With DFT-LDA, we obtain for Ga6Al2P7As (P3m1) a calculated electronic band gap of 1.17 eV.

In experiments on BaSe (Fm-3m), the band gap is 3.42 eV (NaCl structure, 2 K, indirect, X-Gamma). Calculations on rock-salt barium selenide with GW (G0W0 from LDA) yield a calculated electronic band gap of 3.01 eV.

With DFT-LDA, we obtain for Hf3Si3C4Ge2 (P3m1) a calculated electronic band gap of 0.00 eV.

With PBE0@PBE, we obtain for Ruddlesden-Popper Ba2SnO4 (I4/mmm) (-3.6% biaxial strain in the (001) plane, other dimensions held) a calculated electronic band gap of 5.36 eV.